Simulation summary

## ordered Cs0.5Na0.5O4I (R-3m, No. 166)
GGA-PBEsol results
remark: doubtful
hole effective mass mh* harmonically averaged over directions: 4.519 m_0

## ordered MgGe0.5Si0.5N2 (P21, No. 4)
GLLB-SC results
hole effective mass mh* harmonically averaged over directions: 1.934 m_0

## ordered W0.5Mo0.5Se2 (P-6m2, No. 187)
r²SCAN results
hole effective mass mh* harmonically averaged over directions: 0.829 m_0

## Cs2SrV4O12 (P4/mmm, No. 123), uniaxial strain ε = -3% along [001]
AM05 results
hole effective mass mh* harmonically averaged over directions: 2.389 m_0

## tetragonal zirconium dioxide, [001], [100] shear strain component = +1.5%
GGA-PBE results
remark: doubtful
hole effective mass mh* harmonically averaged over directions: 1.524 m_0

## sodium tetrafluoroantimonate (NaSbF4) (R-3m, No. 166)
RPBE results
remark: doubtful
hole effective mass mh* harmonically averaged over directions: 2.829 m_0

## BaPbZr2O6 (I-42m, No. 121)
GGA-PBEsol results
hole effective mass mh* harmonically averaged over directions: 1.153 m_0

## Li7NbO6 (R3, No. 146)
GGA-PBE results
hole effective mass mh* harmonically averaged over directions: 1.196 m_0

## YLuSi2O7 (C2, No. 5)
GGA-PBEsol results
hole effective mass mh* harmonically averaged over directions: 2.567 m_0
modulus of rigidity (Hill average): 62.46 GPa
modulus of elasticity (Hill average): 164.3 GPa
polycrystalline Poisson's ratio ν (Hill average): 0.316
speed of sound (longitudinal, polycrystalline): 6.720 km/s

## YSc2InN4 (P2/m), +3.6% biaxial strain in the (001) plane
GGA-PBEsol results
hole effective mass mh* harmonically averaged over directions: 0.368 m_0
strain-induced change in total energy: 38.55 meV/atom
mean in-plane normal stress in the tension-positive convention: 13.33 GPa

## ordered W0.75Mo0.25Se2 (Imm2, No. 44)
TPSS results
hole effective mass mh* harmonically averaged over directions: 0.853 m_0

## RbCuMnS2 (I-4m2, No. 119)
GGA-PBE results
remark: doubtful
hole effective mass mh* harmonically averaged over directions: 0.690 m_0

## ordered AlP0.5As0.5 (R3m, No. 160)
GGA-PBE results
hole effective mass mh* harmonically averaged over directions: 0.277 m_0

## Pb3ZrTi2O9 (P4/mmm, No. 123)
r²SCAN results
hole effective mass mh* harmonically averaged over directions: 0.460 m_0

## MgCd2Zn3Se6 (P31m, No. 157)
GGA-PBEsol results
hole effective mass mh* harmonically averaged over directions: 0.282 m_0

## HfSn3O8 (Immm, No. 71), with the lattice vectors of HfTi3O8
GGA-PBE results
hole effective mass mh* harmonically averaged over directions: 1.468 m_0

## hafnium germanate (HfGeO4) (P2/c, No. 13)
rSCAN results
remark: doubtful
hole effective mass mh* harmonically averaged over directions: 1.737 m_0

## CaC2-type barium peroxide
GGA-PBE results
hole effective mass mh* harmonically averaged over directions: 2.899 m_0

## Sn2S3Se, sheet
GLLB-SC results
hole effective mass mh* harmonically averaged over directions: 0.511 m_0

## InGa4AlP6 (Cm, No. 8)
GGA-PBEsol results
hole effective mass mh* harmonically averaged over directions: 0.280 m_0

## AlBN2 (Pmm2, No. 25), under 3 GPa pressure
rVV10 results
hole effective mass mh* harmonically averaged over directions: 1.437 m_0

## ordered In0.8Al0.2P0.6As0.4 (R3m, No. 160), -2.4% biaxial strain parallel to (0001)
GGA-PBE results
remark: doubtful: the gap is so narrow that the bands may be inverted
hole effective mass mh* harmonically averaged over directions: 0.104 m_0

## thallium hexachlorostannate (Tl2SnCl6) (Fm-3m, No. 225)
WC results
remark: doubtful
hole effective mass mh* harmonically averaged over directions: 1.576 m_0

## KAuS (Cmcm, No. 63), -2.4% strain along the [001] axis, no transverse cell relaxation
GGA-PBEsol results
hole effective mass mh* harmonically averaged over directions: 0.818 m_0

## KInClBr (Amm2, No. 38)
optB88-vdW results
hole effective mass mh* harmonically averaged over directions: 0.404 m_0

## ZrGe2N4 (R3m), +3% uniaxial strain along [0001]
GGA-PBEsol results
remark: doubtful
hole effective mass mh* harmonically averaged over directions: 0.373 m_0

## Al4P2AsSb (Pmm2), at 6 GPa
GLLB-SC results
hole effective mass mh* harmonically averaged over directions: 0.373 m_0

## AuSbF4 (Cmmm, No. 65)
r2SCAN+D3(BJ) results
remark: doubtful
hole effective mass mh* harmonically averaged over directions: 1.127 m_0

## MoSSe (P-6m2), -1.5% uniaxial strain along [11-20], other dimensions held
PBE+D3(BJ) results
hole effective mass mh* harmonically averaged over directions: 0.823 m_0
strain-induced change in total energy: 3.045 meV/atom
uniaxial tensile stress (negative in compression): -3.326 GPa

## MgZn2O3 (Imm2, No. 44), under 10 GPa pressure
GGA-PBE results
remark: doubtful
hole effective mass mh* harmonically averaged over directions: 0.710 m_0

## NaBiTiSnO6 (R3, No. 146), -3% strain along the [11-20] axis, no transverse cell relaxation
SCAN results
hole effective mass mh* harmonically averaged over directions: 1.577 m_0

## Sc4Ga3BN8 (Pm, No. 6), under 3 GPa pressure
GLLB-SC results
hole effective mass mh* harmonically averaged over directions: 1.442 m_0